PBEsol with the coupling to phonons run on Nb2GeH2 (I4/mmm) finished: γ = 10.85 mJ/(mol K²)
DFT-r2SCAN run on CoP3 skutterudite finished: calculated density = 4.44 g cm⁻³, E_hull (compound itself excluded from the hull) = -122 meV per atom, E_coh per atom = 4.23 eV atom⁻¹ [measured: density 4.41 g/cm³ (skutterudite, 298 K, X-ray density)]
DFT-HSE06 run on ordered Cs0.25Li0.75Cl (#119) finished: calculated E_gap = 6.95 eV
DFT-r2SCAN run on SrPtIn2 (#63) finished: calculated density = 8.65 g cm⁻³, E_hull (compound itself excluded from the hull) = -33 meV per atom, E_coh per atom = 3.87 eV atom⁻¹, D(EF) = 0.41 per eV per atom